We ran SevenNet-l3i5 (machine-learned potential) on Zr4C2NO (space group P2/m) and found that its energy relative to the Cmmm order is -12.12 meV/atom. We ran DFT-PBEsol on Mn2SnPb3 (space group Fmm2) (biaxially strained by -1.2% in the (001) plane) and found that its longest distance from Mn to its first shell of neighbours is 2.946 Å and its strain normal to the (001) plane is 0.678 %.